Simulation summary

With PBEsol, we obtain for Mg₂ScAg [No. 99] an elastic constant C13 of 47.77 GPa, an elastic constant C33 of 61.24 GPa, an elastic constant C44 of 46.58 GPa, a Drude plasma energy (mean over directions) of 4.494 eV, a Drude plasma energy (in the basal plane) of 4.470 eV and a Drude plasma energy (along c) of 4.541 eV.

Calculations on Ti₃Mo₃Au₂ [No. 155] with HISS yield a calculated band gap of 0.00 eV.

Calculations on Ta₄Mo [No. 12] with r2SCAN yield a volume of 17.5 Å³/atom.

With HSE06, we obtain for TaNbMoSi₆ [No. 3] a calculated band gap of 0.00 eV.

With rSCAN, we obtain for L12 TiCo3 [Pm-3m] (-0.75% biaxial strain in the (001) plane) (remark: doubtful) a magnetic moment of 0.69 μB/atom.

With SevenNet-l3i5 (machine-learned potential), we obtain for ZnZrIrNi [No. 216] a shear modulus (Hill average) of 15.79 GPa, a Young's modulus (Hill average) of 45.93 GPa, an elastic constant C11 of 170.7 GPa, an elastic constant C12 of 164.8 GPa, an elastic constant C44 of 39.61 GPa and a Poisson's ratio (Hill average) of 0.454.

With PET-MAD-S 1.6 (machine-learned potential), we obtain for Sn2Pb3S2Te3 [Cm] a formation energy of -0.46 eV/atom.

Calculations on ordered Mg₂Sn₀.₅Si₀.₅O₄ [No. 216] with SCAN (remark: doubtful) yield a hole mass (harmonic mean over directions) of 3.425 m_e.

With r2SCAN+SOC, we obtain for In₃P₂ [No. 164] a calculated band gap of 0.00 eV.

With LDA, we obtain for BaPdO3 [P63mc] (remark: doubtful: it includes the strain energy of another functional's geometry) a formation energy of -1.76 eV/atom.

With PBEsol, we obtain for V3Co4Zn [R-3m] a formation energy of -0.14 eV/atom.

Calculations on La4Sc [I4/m] with PBEsol yield an elastic constant C33 of 48.41 GPa, an elastic constant C44 of 26.83 GPa, a Drude plasma energy (mean over directions) of 3.557 eV, a Drude plasma energy (in the basal plane) of 3.343 eV, a Drude plasma energy (along c) of 3.951 eV and a resistivity times mean free path, ρλ (mean over directions) of 13.31 10⁻¹⁶ Ω m².

With optB88-vdW, we obtain for ordered Ta₀.₅Nb₀.₅W [No. 225] a volume of 17.0 Å³/atom.

With mBEEF, we obtain for Ta₂NbV₃Mn₆ [No. 65] a density of states within about 0.4 eV of the Fermi level of 0.353 states/eV per atom.

Calculations on Mg4ZnO5 [R-3m] (-1.6% biaxial strain in the (0001) plane) with PET-OMAD-S (machine-learned potential) yield a mean lattice thermal conductivity at 300 K of 14.96 W/(m K), a lattice thermal conductivity across the c axis at 300 K of 18.42 W/(m K), a lattice thermal conductivity along the c axis at 300 K of 8.030 W/(m K) and a mean lattice thermal conductivity at 300 K with a single isotope of each element of 15.93 W/(m K).

Calculations on TiNi6Cd [P4/mmm] with r2SCAN yield a lowest optical phonon at the zone centre (negative if imaginary) of 120.1 cm⁻¹.